r²SCAN gives Co4Ge6SnSi (space group Cm) a mean Si–neighbor distance (11 nearest neighbors) of 2.702 Å and a mean Sn–neighbor distance (11 nearest neighbors) of 2.787 Å.